DFT results

monoclinic AgHgInTe$_{3}$ [Cc, No. 9] | B1WC (remark: doubtful: it includes the strain energy of another functional's geometry) | energy relative to the Cm ordering with 71% unlike pairs -3.121 meV/atom
monoclinic SnPbGe$_{3}$Si [Cc, No. 9] | rSCAN (remark: doubtful: it includes the strain energy of another functional's geometry) | energy relative to the Cm ordering with 71% unlike pairs 0.278 meV/atom
monoclinic AgCdGaTe$_{3}$ [Cm, No. 8], Cm-ordered, unlike-pair fraction 57% | r2SCAN meta-GGA | energy relative to the Cm ordering with 71% unlike pairs 2.519 meV/atom
BeCuGaSe3 [Cm], Cm order with 57% unlike pairs | TM (remark: doubtful: it includes the strain energy of another functional's geometry) | energy relative to the Cm ordering with 71% unlike pairs 32.35 meV/atom
monoclinic CuGeSiP$_{3}$ [Cc, No. 9] | HSE06 hybrid DFT (remark: doubtful: it includes the strain energy of another functional's geometry) | energy relative to the Cm ordering with 71% unlike pairs -4.588 meV/atom
MgAgAlSe3 [Cm], Cm order with 57% unlike pairs | r²SCAN+rVV10 (remark: doubtful: it includes the strain energy of another functional's geometry) | energy relative to the Cm ordering with 71% unlike pairs 67.51 meV/atom